PET-OMat-S (machine-learned potential) run on orthorhombic SnSiO₄ in #65, uniaxial [001] strain of -1% finished: E(ε) − E(0) = 1.089 meV/atom, σ (uniaxial, tension positive) = -3.463 GPa
DFT-PBEsol run on orthorhombic NiAgCuIn in #47 finished: calculated band gap = 0.00 eV
DFT-PBEsol run on tetragonal VTaO₄ in #115, pressurized to 3 GPa finished: magnetic moment = 0.33 Bohr magnetons per atom
revPBE+D3(BJ) run on hexagonal Li₃P, biaxial ε∥ = +3%, (0001) plane (remark: without LO-TO splitting) finished: highest optical phonon frequency at Γ = 563 1/cm